Computed values

## an O vacancy with added NH near the interface of amorphous HfO2 on amorphous InGaZn4O7, 0.2 Å into the amorphous HfO2 from interface 1
TASK results
remark: one site in one model; shallow levels aren't counted; the passivant doesn't stay bonded at the defect; includes a wider rearrangement of the stack
most stable defect charge state with the Fermi energy at the amorphous InGaZn$_4$O$_7$ valence-band edge: 3 e
stable charge state at the CBM of amorphous InGaZn$_4$O$_7$: 0.00 e

## V_O + N near the interface of a-Al$_2$O$_3$ on a-InGaZn$_4$O$_7$, 0.1 Å into the amorphous Al2O3 from interface 1
HISS results
remark: one site in one model; shallow levels aren't counted; includes a wider rearrangement of the stack
most stable defect charge state with the Fermi energy at the amorphous InGaZn$_4$O$_7$ valence-band edge: 3 e
stable charge state at the CBM of amorphous InGaZn$_4$O$_7$: -1 e